DFT results

Formula; System; Functional; Remark; Single-point removal energy of neutral F with no geometry optimization [eV]
Si(100)-(2×1):Cl surface (one Cl per dimer atom) after substitution of F for Cl at 6.8 sites/nm²; recoil ejection of F from the surface, topmost F, bonded to 1 surface Si atom, initial velocity along the outward normal, 1.18 nm² supercell, T = 0 K; HSE06 on r²SCAN geometries; the same calculation in r2SCAN missed its lab check on differences between elements' cohesive energies; 5.61